Q: What does r²SCAN+D4 give for the (100) face of rutile magnesium fluoride (space group #136) (film thickness 13.9 Å)?
A: The surface energy σ is 0.97 J/m2.

Task: estimate the PET-OMat-S (machine-learned potential) result for the (11-20) face of MgScPd4Sn2 (space group #166) (film thickness 4.6 Å).
Answer: surface energy σ 0.88 J/m2

Q: What does MS-PBEl give for the (010) face of BaCaHgBi2 (space group #36) (film thickness 9.3 Å) (remark: doubtful: it includes the strain energy of another functional's geometry)?
A: The surface energy σ is 0.41 J/m2.

Q: What does r2SCAN give for the (110) face of ScZrRuFe (space group #216) (film thickness 6.7 Å) (remark: doubtful: it includes the strain energy of another functional's geometry)?
A: The surface energy σ is 1.91 J/m2.

Task: estimate the r²SCAN+SOC result for the (10-11) face of Mo2Al (space group #164) (film thickness 4.4 Å) (remark: doubtful: it includes the strain energy of another functional's geometry).
Answer: surface energy σ 2.46 J/m2

Task: estimate the PBEsol result for the (100) surface of Ba2OHI (space group C2/m) (12.2 Å film).
Answer: surface energy σ 0.33 J/m2

Task: estimate the PET-MAD-S 1.6 (machine-learned potential) result for the (100) face of SrMgZnGe2 (space group #119) (film thickness 4.4 Å).
Answer: surface energy σ 0.85 J/m2

Task: estimate the HSEsol result for the (110) face of HfZr4C4N (space group #139) (film thickness 9.3 Å) (remark: doubtful: it includes the strain energy of another functional's geometry).
Answer: surface energy σ 1.83 J/m2

Q: What does PBEsol give for the (001) face of SbP5 (space group #11) (film thickness 5.4 Å)?
A: The surface energy σ is 0.42 J/m2.

Task: estimate the PBEsol result for the (001) surface of BaSiO3 (space group P212121) (12.4 Å film).
Answer: surface energy σ 0.43 J/m2

Task: estimate the r2SCAN result for the (100) face of Sc3SnO (space group #127) (film thickness 6.2 Å).
Answer: surface energy σ 1.29 J/m2

Task: estimate the HSE06 result for the (100) surface of TiAgAl2 (space group I-4m2) (3.9 Å film) (remark: doubtful: it includes the strain energy of another functional's geometry).
Answer: surface energy σ 1.67 J/m2